Simulation summary

Calculations on CH₃Cl on Co(0001) with detailed balance with unit sticking on rev-vdW-DF2 (remark: this method missed its lab check on binding energies) yield a log10 of the desorption rate constant in s⁻¹ (200 °C) of 10.5, a log10 of the desorption rate constant in s⁻¹ (300 °C) of 11.2 and a log10 of the desorption rate constant in s⁻¹ (400 °C) of 11.6.

With detailed balance with unit sticking on r2SCAN+rVV10//rev-vdW-DF2, we obtain for Ir(MeCp)(cod) adsorbed on Ir(111) (cod: 1,5-cyclooctadiene) (remark: the same calculation in rev-vdW-DF2 missed its lab check on binding energies) a log10 of the desorption rate constant in s⁻¹ (200 °C) of 0.3, a log10 of the desorption rate constant in s⁻¹ (300 °C) of 3.4 and a log10 of the desorption rate constant in s⁻¹ (400 °C) of 5.6.

With detailed balance with unit sticking on RPBE//rev-vdW-DF2, we obtain for CFCOH on Cu(111) (remark: the same calculation in rev-vdW-DF2 missed its lab check on binding energies) a log10 of the desorption rate constant in s⁻¹ (200 °C) of -0.8, a log10 of the desorption rate constant in s⁻¹ (300 °C) of 2.5 and a log10 of the desorption rate constant in s⁻¹ (400 °C) of 4.7.

Calculations on CH₃OH on Co/Si-terminated CoSi₂(110) with detailed balance with unit sticking on rev-vdW-DF2 (remark: this method missed its lab check on binding energies) yield a log10 of the desorption rate constant in s⁻¹ (200 °C) of 9.8, a log10 of the desorption rate constant in s⁻¹ (300 °C) of 10.9 and a log10 of the desorption rate constant in s⁻¹ (400 °C) of 11.5.

With detailed balance with unit sticking on r2SCAN+rVV10//rev-vdW-DF2, we obtain for adsorbed H₂O on Si-terminated NbSi₂(101̄2) (remark: the same calculation in rev-vdW-DF2 missed its lab check on binding energies) a log10 of the desorption rate constant in s⁻¹ (200 °C) of 9.7, a log10 of the desorption rate constant in s⁻¹ (300 °C) of 10.5 and a log10 of the desorption rate constant in s⁻¹ (400 °C) of 11.1.

Calculations on cyclo[CH₂CH₂CH₂CHCH](ads) on Mo₃Si(110), Si-terminated with detailed balance with unit sticking on r2SCAN+rVV10//rev-vdW-DF2 (remark: the same calculation in rev-vdW-DF2 missed its lab check on binding energies) yield a log10 of the desorption rate constant in s⁻¹ (200 °C) of 8.8, a log10 of the desorption rate constant in s⁻¹ (300 °C) of 10.4 and a log10 of the desorption rate constant in s⁻¹ (400 °C) of 11.4.

Calculations on Ta(N(CH3)2)5 adsorbed on Al-terminated Al3Ta(110) with detailed balance with unit sticking on rev-vdW-DF2 (remark: this method missed its lab check on binding energies) yield a log10 of the desorption rate constant in s⁻¹ (200 °C) of 9.7, a log10 of the desorption rate constant in s⁻¹ (300 °C) of 11.2 and a log10 of the desorption rate constant in s⁻¹ (400 °C) of 12.2.

With detailed balance with unit sticking on r2SCAN+rVV10//rev-vdW-DF2, we obtain for SiH₂I₂ adsorbed on Ni-terminated δ-Ni₂Si(100) (axes b < a < c) (remark: the same calculation in rev-vdW-DF2 missed its lab check on binding energies; an adsorbate has partly split; some starts fell apart, so it may be short-lived) a log10 of the desorption rate constant in s⁻¹ (200 °C) of -12.4, a log10 of the desorption rate constant in s⁻¹ (300 °C) of -7.2 and a log10 of the desorption rate constant in s⁻¹ (400 °C) of -3.6.

Calculations on adsorbed MoOBr₄ on silicon-terminated MoSi₂(101̄1) (hexagonal polymorph) with detailed balance with unit sticking on rev-vdW-DF2 (remark: this method missed its lab check on binding energies; the surface itself rearranges) yield a log10 of the desorption rate constant in s⁻¹ (200 °C) of -17.6, a log10 of the desorption rate constant in s⁻¹ (300 °C) of -11.4 and a log10 of the desorption rate constant in s⁻¹ (400 °C) of -7.0.

Calculations on Al(CH3CH(CH2)CH3)Br2 adsorbed on Al/Sc-terminated Al3Sc(111) with detailed balance with unit sticking on rev-vdW-DF2 (remark: this method missed its lab check on binding energies) yield a log10 of the desorption rate constant in s⁻¹ (200 °C) of -4.2, a log10 of the desorption rate constant in s⁻¹ (300 °C) of -0.4 and a log10 of the desorption rate constant in s⁻¹ (400 °C) of 2.2.

Calculations on SiFI3 adsorbed on Co/Si-terminated CoSi(100) with detailed balance with unit sticking on r2SCAN+rVV10//rev-vdW-DF2 (remark: the same calculation in rev-vdW-DF2 missed its lab check on binding energies; the slab's lower magnetic state isn't used) yield a log10 of the desorption rate constant in s⁻¹ (200 °C) of -13.9, a log10 of the desorption rate constant in s⁻¹ (300 °C) of -8.6 and a log10 of the desorption rate constant in s⁻¹ (400 °C) of -4.8.

With detailed balance with unit sticking on r2SCAN+rVV10//rev-vdW-DF2, we obtain for SiCl3N(CH3)2 adsorbed on Si-terminated PtSi(011) (axes b < a < c) (remark: the same calculation in rev-vdW-DF2 missed its lab check on binding energies) a log10 of the desorption rate constant in s⁻¹ (200 °C) of 7.6, a log10 of the desorption rate constant in s⁻¹ (300 °C) of 9.5 and a log10 of the desorption rate constant in s⁻¹ (400 °C) of 10.8.

Calculations on atomic I adsorbed on Si-terminated tetragonal WSi2(112) with detailed balance with unit sticking on RPBE//rev-vdW-DF2 (remark: the same calculation in rev-vdW-DF2 missed its lab check on binding energies) yield a log10 of the desorption rate constant in s⁻¹ (200 °C) of -10.7, a log10 of the desorption rate constant in s⁻¹ (300 °C) of -6.4 and a log10 of the desorption rate constant in s⁻¹ (400 °C) of -3.4.

Calculations on Al(CH₃CH(CH₂)CH₃)2(acac)(ads) on NiAl(110) (Al/Ni termination) (acac: acetylacetonate) with detailed balance with unit sticking on rev-vdW-DF2 (remark: this method missed its lab check on binding energies) yield a log10 of the desorption rate constant in s⁻¹ (200 °C) of 8.7, a log10 of the desorption rate constant in s⁻¹ (300 °C) of 10.9 and a log10 of the desorption rate constant in s⁻¹ (400 °C) of 12.4.

With detailed balance with unit sticking on rev-vdW-DF2, we obtain for NH₃ adsorbed on Si-terminated IrSi(011) (axes b < a < c) (remark: this method missed its lab check on binding energies) a log10 of the desorption rate constant in s⁻¹ (200 °C) of 3.1, a log10 of the desorption rate constant in s⁻¹ (300 °C) of 5.2 and a log10 of the desorption rate constant in s⁻¹ (400 °C) of 6.7.

Calculations on O3 adsorbed on Rh(211) with detailed balance with unit sticking on RPBE//rev-vdW-DF2 (remark: the same calculation in rev-vdW-DF2 missed its lab check on binding energies; some starts fell apart, so it may be short-lived) yield a log10 of the desorption rate constant in s⁻¹ (200 °C) of -9.0, a log10 of the desorption rate constant in s⁻¹ (300 °C) of -4.7 and a log10 of the desorption rate constant in s⁻¹ (400 °C) of -1.8.

With detailed balance with unit sticking on optB88-vdW//rev-vdW-DF2, we obtain for AlH2(iPr-amd) adsorbed on Al/Co-terminated CoAl(110) (iPr-amd: N,N'-diisopropylacetamidinate) (remark: the same calculation in rev-vdW-DF2 missed its lab check on binding energies) a log10 of the desorption rate constant in s⁻¹ (200 °C) of -22.1, a log10 of the desorption rate constant in s⁻¹ (300 °C) of -15.1 and a log10 of the desorption rate constant in s⁻¹ (400 °C) of -10.1.

With detailed balance with unit sticking on optB88-vdW//rev-vdW-DF2, we obtain for AlH(CH3)Cl adsorbed on Al/Ir-terminated IrAl(110) (remark: the same calculation in rev-vdW-DF2 missed its lab check on binding energies; a bond is so stretched that an adsorbate may be little more than its pieces) a log10 of the desorption rate constant in s⁻¹ (200 °C) of -13.4, a log10 of the desorption rate constant in s⁻¹ (300 °C) of -8.1 and a log10 of the desorption rate constant in s⁻¹ (400 °C) of -4.4.

With detailed balance with unit sticking on r2SCAN+rVV10//rev-vdW-DF2, we obtain for EtCpH adsorbed on Ru(0001) (EtCpH: 1-ethylcyclopentadiene) (remark: the same calculation in rev-vdW-DF2 missed its lab check on binding energies) a log10 of the desorption rate constant in s⁻¹ (200 °C) of -11.8, a log10 of the desorption rate constant in s⁻¹ (300 °C) of -6.5 and a log10 of the desorption rate constant in s⁻¹ (400 °C) of -2.8.

With detailed balance with unit sticking on r2SCAN+rVV10//rev-vdW-DF2, we obtain for MoO2Cl adsorbed on Si-terminated Mo5Si3(110) (remark: the same calculation in rev-vdW-DF2 missed its lab check on binding energies) a log10 of the desorption rate constant in s⁻¹ (200 °C) of -26.2, a log10 of the desorption rate constant in s⁻¹ (300 °C) of -18.3 and a log10 of the desorption rate constant in s⁻¹ (400 °C) of -12.8.

Calculations on the cyclic adsorbate cyclo[C(CHCH₂)CHCHCHCHCH] on a Mo(110) slab with detailed balance with unit sticking on optB88-vdW//rev-vdW-DF2 (remark: the same calculation in rev-vdW-DF2 missed its lab check on binding energies) yield a log10 of the desorption rate constant in s⁻¹ (200 °C) of -20.8, a log10 of the desorption rate constant in s⁻¹ (300 °C) of -13.7 and a log10 of the desorption rate constant in s⁻¹ (400 °C) of -8.7.

Calculations on adsorbed SiBr₂I₂ on Si-terminated TaSi₂(101̄2) with detailed balance with unit sticking on rev-vdW-DF2 (remark: this method missed its lab check on binding energies) yield a log10 of the desorption rate constant in s⁻¹ (200 °C) of 11.0, a log10 of the desorption rate constant in s⁻¹ (300 °C) of 12.0 and a log10 of the desorption rate constant in s⁻¹ (400 °C) of 12.8.

Calculations on Si-terminated TiSi(210) (lattice constants b < c < a) with adsorbed HBr with detailed balance with unit sticking on optB88-vdW//rev-vdW-DF2 (remark: the same calculation in rev-vdW-DF2 missed its lab check on binding energies) yield a log10 of the desorption rate constant in s⁻¹ (200 °C) of 9.2, a log10 of the desorption rate constant in s⁻¹ (300 °C) of 10.1 and a log10 of the desorption rate constant in s⁻¹ (400 °C) of 10.7.

With detailed balance with unit sticking on rev-vdW-DF2, we obtain for Al(CH3)2Cp adsorbed on Al-terminated γ-TiAl(110) (remark: this method missed its lab check on binding energies; some starts fell apart, so it may be short-lived) a log10 of the desorption rate constant in s⁻¹ (200 °C) of 7.6, a log10 of the desorption rate constant in s⁻¹ (300 °C) of 9.6 and a log10 of the desorption rate constant in s⁻¹ (400 °C) of 10.9.